Calculated properties

formula & system & theory & remark & conduction band minimum of the slab's upper half relative to vacuum [eV] \\
\hline
initially bare amorphous HfO2, after adsorbing 5.0 HBr per nm² & 1.20 nm² cell & HSE06//r2SCAN+rVV10 & a rebuilt layer, which a real surface needn't reach; one patch of a glass that a learned potential made & -2.82 \\